First-principles data

formula; space group; case; functional; remark; result
V₂N; P-31m; vacancy-assisted zinc migration, on V's site, paired with a vacancy of V; r2SCAN; "not checked against measurements; a structure wasn't relaxed in its final electronic state; activation energies built on it missed their lab check"; "migration barrier (within the (001) plane) 2.64 eV; upper bound on the migration barrier (in all three dimensions) 2.81 eV; top of the highest hop in which the guest moves (above the lowest guest-vacancy pair) 0.57 eV"
diffusion of the pair of substitutional Cl and a vacancy on Si sites along the coincidence interface of tetragonal MoSi2(110) with Si-terminated 3C-SiC(111); -; matched at 4:9 surface cells, rotated by 0.1°, SiC strained by -2% and -2.3%; r2SCAN; "this method missed its lab check; an idealized interface"; "migration barrier (along [-111]) 3.35 eV; migration barrier (in the plane, perpendicular to [-111]) 3.35 eV; migration barrier in the easiest direction minus the bulk's 1.83 eV; migration barrier in the easiest direction minus the bulk's, plus the segregation energy -1.45 eV"
diffusion of the pair of substitutional Ru and a vacancy on Rh sites along the Σ3 (111)[1-10] symmetric tilt grain boundary in CsCl-type RhAl; -; -; PBEsol; not checked against measurements; "migration barrier (along [1-10]) 2.65 eV; migration barrier (along [11-2]) 2.65 eV; migration barrier in the easiest direction minus the bulk's -1.48 eV; migration barrier in the easiest direction minus the bulk's, plus the segregation energy -1.54 eV"
diffusion of the pair of substitutional C and a vacancy on Si sites along the (110) twin boundary in MnP-type NiSi; -; -; RPBE; not checked against measurements; "migration barrier (along [001]) 1.32 eV; migration barrier (along [1-10]) 1.32 eV; migration barrier in the easiest direction minus the bulk's 0.56 eV; migration barrier in the easiest direction minus the bulk's, plus the segregation energy -0.97 eV"